At the HSE level, CuHgBe₂GaTe₅ (P2₁) shows a calculated least direct gap of 1.59 eV and a calculated band gap with spin-orbit coupling of 1.33 eV.
At the r²SCAN level, Zr₃ON₃ (I4̄3m) shows a net magnetic moment of 0.0 μB per atom.